Calculated properties

- tetragonal Li₅InF₈ [I4̄m2, #119]: PBEsol (remark: without LO-TO splitting) top zone-centre optical mode 545 cm-1
- orthorhombic GeSi₅C₆ [Pmm2, #25]: r²SCAN (remark: without LO-TO splitting) top zone-centre optical mode 911 cm-1
- tetragonal Ba₂Sc₂O₅ [P4/mmm, #123]: PBEsol average volume per atom 15.3 A^3/atom
- W2CrSi2C5 [P3m1]: rSCAN net spin moment 0.17 μ_B/atom